| Formula | Symmetry | measured | Method | Remark | Result |
|---|---|---|---|---|---|
| Al2Se2S | Imm2 | - | r²SCAN+rVV10 and r²SCAN | signs depend on the cell's orientation | piezoelectric strain coefficient (d15) 4.9 pC/N; piezoelectric strain coefficient (d24) 10.4 pC/N; piezoelectric strain coefficient (d31) 0.6 pC/N; piezoelectric strain coefficient (d32) 1.2 pC/N; piezoelectric strain coefficient (d33) -0.8 pC/N |
| Ba3SrN2F2 | Cm | - | r2SCAN | signs depend on the cell's orientation | piezoelectric strain coefficient (d31) -19.6 pC/N; piezoelectric strain coefficient (d32) -11.4 pC/N; piezoelectric strain coefficient (d33) 34.7 pC/N; piezoelectric strain coefficient (d35) 95.3 pC/N |
| BiInO3 | Pna21 | - | r2SCAN | signs depend on the cell's orientation | piezoelectric strain coefficient (d15) 2.0 pC/N; piezoelectric strain coefficient (d24) -10.0 pC/N; piezoelectric strain coefficient (d31) -14.9 pC/N; piezoelectric strain coefficient (d32) -0.6 pC/N; piezoelectric strain coefficient (d33) 38.2 pC/N |
| GeSbP | Pm | - | r²SCAN+rVV10 and r²SCAN | signs depend on the cell's orientation | piezoelectric strain coefficient (d11) -5.7 pC/N; piezoelectric strain coefficient (d12) -0.9 pC/N; piezoelectric strain coefficient (d13) 1.1 pC/N; piezoelectric strain coefficient (d15) 0.5 pC/N; piezoelectric strain coefficient (d24) 2.3 pC/N; piezoelectric strain coefficient (d26) -2.6 pC/N |
| Lu3Y13O24 | C2 | - | r2SCAN | signs depend on the cell's orientation | piezoelectric strain coefficient (d34) 0.5 pC/N; piezoelectric strain coefficient (d36) -0.1 pC/N |
| Zn2Ga2O5 | R3m | - | r2SCAN | signs depend on the cell's orientation | piezoelectric strain coefficient (d15) 0.1 pC/N; piezoelectric strain coefficient (d22) 2.3 pC/N; piezoelectric strain coefficient (d31) -0.1 pC/N; piezoelectric strain coefficient (d33) 0.2 pC/N |
| TiRuIrAl | F-43m | - | r2SCAN | signs depend on the cell's orientation | piezoelectric strain coefficient (d14) -3.2 pC/N |
| SrSi7N10 | Pc | - | r2SCAN | signs depend on the cell's orientation | piezoelectric strain coefficient (d11) -0.1 pC/N; piezoelectric strain coefficient (d12) 1.6 pC/N; piezoelectric strain coefficient (d13) 0.9 pC/N; piezoelectric strain coefficient (d15) 2.6 pC/N; piezoelectric strain coefficient (d24) 1.0 pC/N; piezoelectric strain coefficient (d26) 0.5 pC/N |
| CaAl2SiO6 | Cc | - | r2SCAN | signs depend on the cell's orientation | piezoelectric strain coefficient (d11) -1.2 pC/N; piezoelectric strain coefficient (d12) -1.6 pC/N; piezoelectric strain coefficient (d13) 0.6 pC/N; piezoelectric strain coefficient (d15) 2.5 pC/N; piezoelectric strain coefficient (d24) 0.6 pC/N; piezoelectric strain coefficient (d26) -0.9 pC/N |
| BiMgO3 | R3 | - | r2SCAN | signs depend on the cell's orientation | piezoelectric strain coefficient (d11) 0.1 pC/N; piezoelectric strain coefficient (d14) 0.9 pC/N; piezoelectric strain coefficient (d15) -4.0 pC/N; piezoelectric strain coefficient (d22) 1.8 pC/N; piezoelectric strain coefficient (d31) -2.1 pC/N; piezoelectric strain coefficient (d33) -1.4 pC/N |
| Rb3SbS3 | P213 | - | r²SCAN+rVV10 and r²SCAN | signs depend on the cell's orientation | piezoelectric strain coefficient (d14) 4.6 pC/N |
| Cu4SnP10 | R3m | - | r2SCAN | signs depend on the cell's orientation | piezoelectric strain coefficient (d15) 1.0 pC/N; piezoelectric strain coefficient (d22) -0.9 pC/N; piezoelectric strain coefficient (d31) 1.8 pC/N; piezoelectric strain coefficient (d33) 0.4 pC/N |
| Cu2C5NH4SBr | Pc | - | r2SCAN | signs depend on the cell's orientation | piezoelectric strain coefficient (d11) 3.1 pC/N; piezoelectric strain coefficient (d12) -1.8 pC/N; piezoelectric strain coefficient (d13) -0.9 pC/N; piezoelectric strain coefficient (d15) -0.4 pC/N; piezoelectric strain coefficient (d24) 0.8 pC/N; piezoelectric strain coefficient (d26) 1.4 pC/N |
| GaCrTeO6 | P42nm | - | r²SCAN+U and HSE06 | signs depend on the cell's orientation | piezoelectric strain coefficient (d15) 0.3 pC/N; piezoelectric strain coefficient (d31) 0.1 pC/N; piezoelectric strain coefficient (d33) -0.2 pC/N |
| Ag4HgSi2S7 | Cc | - | r2SCAN | signs depend on the cell's orientation | piezoelectric strain coefficient (d31) 8.2 pC/N; piezoelectric strain coefficient (d32) -11.6 pC/N; piezoelectric strain coefficient (d33) -0.2 pC/N; piezoelectric strain coefficient (d35) 38.2 pC/N |
| CdBeO2 | I-42d | - | r2SCAN | signs depend on the cell's orientation | piezoelectric strain coefficient (d14) 6.7 pC/N; piezoelectric strain coefficient (d36) 20.6 pC/N |
| Mn2CrTaO6 | R3 | - | r²SCAN+U and HSE06 | signs depend on the cell's orientation | piezoelectric strain coefficient (d11) -0.1 pC/N; piezoelectric strain coefficient (d14) -0.1 pC/N; piezoelectric strain coefficient (d15) 1.1 pC/N; piezoelectric strain coefficient (d22) 0.1 pC/N; piezoelectric strain coefficient (d31) -3.1 pC/N; piezoelectric strain coefficient (d33) 10.0 pC/N |
| rhombohedral BiAlO3 | - | piezoelectric coefficient d33 = 28 pC/N (rhombohedral, ceramic, made under high pressure) | r2SCAN | signs depend on the cell's orientation | piezoelectric strain coefficient (d15) 124 pC/N; piezoelectric strain coefficient (d22) 30.3 pC/N; piezoelectric strain coefficient (d31) 4.6 pC/N; piezoelectric strain coefficient (d33) 17.7 pC/N |
| V4O7F5 | P1 | - | r²SCAN+U and HSE06 | signs depend on the cell's orientation | piezoelectric strain coefficient (d11) 3.0 pC/N; piezoelectric strain coefficient (d12) 0.4 pC/N; piezoelectric strain coefficient (d13) -2.7 pC/N; piezoelectric strain coefficient (d14) 4.3 pC/N; piezoelectric strain coefficient (d15) -12.4 pC/N; piezoelectric strain coefficient (d16) -10.2 pC/N |
| AgZnAsO4 | I-4 | - | r2SCAN | signs depend on the cell's orientation | piezoelectric strain coefficient (d14) -16.6 pC/N; piezoelectric strain coefficient (d15) -14.4 pC/N; piezoelectric strain coefficient (d31) -30.8 pC/N; piezoelectric strain coefficient (d36) -15.9 pC/N |
| Sb2TeS2 | R3m | - | r²SCAN+rVV10 and r²SCAN | signs depend on the cell's orientation | piezoelectric strain coefficient (d15) -134 pC/N; piezoelectric strain coefficient (d22) 88.3 pC/N; piezoelectric strain coefficient (d31) 1.5 pC/N; piezoelectric strain coefficient (d33) -20.6 pC/N |
| Ca4YO(BO3)3 | Cm | - | r2SCAN | signs depend on the cell's orientation | piezoelectric strain coefficient (d11) 1.5 pC/N; piezoelectric strain coefficient (d12) 3.2 pC/N; piezoelectric strain coefficient (d13) -3.3 pC/N; piezoelectric strain coefficient (d15) 5.3 pC/N; piezoelectric strain coefficient (d24) 7.1 pC/N; piezoelectric strain coefficient (d26) 10.3 pC/N |
| ZnZrNb2O8 | P2 | - | r2SCAN | signs depend on the cell's orientation | piezoelectric strain coefficient (d34) -25.3 pC/N; piezoelectric strain coefficient (d36) -32.9 pC/N |
| Li2TaNbO6 | R3 | - | r2SCAN | signs depend on the cell's orientation | piezoelectric strain coefficient (d11) -0.5 pC/N; piezoelectric strain coefficient (d14) 0.6 pC/N; piezoelectric strain coefficient (d15) 48.3 pC/N; piezoelectric strain coefficient (d22) 15.9 pC/N; piezoelectric strain coefficient (d31) -1.0 pC/N; piezoelectric strain coefficient (d33) 7.4 pC/N |